formula, space group, system, method, remark, result
pristine β-Si3N4(0001), -, "Zr atom (bonded to 4 Cl, and to 3 N of the surface) of intact adsorbed ZrCl4, coverage 0.67 per nm²", r²SCAN ΔSCF on r²SCAN+rVV10 geometries, "not checked against measurements; the surface is metastable, as it has a lower form; less sure for a transition metal in a compound", initial-state Zr 3d5/2 chemical shift referenced to Zr bonded to 4 Cl atoms in the free ZrCl4 molecule -0.08 eV
α-quartz SiO2, P3_221, "F–F defect pair (F_{i}–F_{O}), charge -1, spin 1/2, about C1 symmetry, nucleus: O with 2 Si at 1.61 to 1.65 Å, 1.65 Å from the atom with the most spin", DD-PBE0 on HSE06 geometries, this charge is never the stable one, isotropic hyperfine interaction with the oxygen-17 nucleus -55.2 MHz; ¹⁷O dipolar hyperfine coupling T (A∥ = a_iso + 2T) -4.16 MHz; CQ(¹⁷O) -5.82 MHz; atomic spin population (Voronoi partitioning) 0.027 electrons
InGaZnO4 (indium gallium zinc oxide), P2/m, "Se on the O site (Se_{O}), Ga and Zn ordered in rows, charge +4, on the O site with 1 Ga at 1.94 Å and 3 In at 2.21 to 2.23 Å, atom: In with 5 O at 2.05 to 2.30 Å, 1 Se at 2.52 Å, 1 Zn at 2.97 Å and 1 Ga at 3.00 Å, 2.5 Å from the defect", PBEsol ΔSCF on r²SCAN geometries, "such values missed their lab check, which had only other elements", In 3d core-level shift relative to the same site in the perfect crystal 1.35 eV; In 3d core-level shift with respect to the site-averaged pristine bulk value 1.32 eV
*CH3C(C)C(C)CH3 + *O → *CH3C(C)C(C)CH2 + *OH on Ru(0001), -, -, r²SCAN+rVV10//rev-vdW-DF2, not checked against measurements, ΔrE for separately adsorbed species 0.61 eV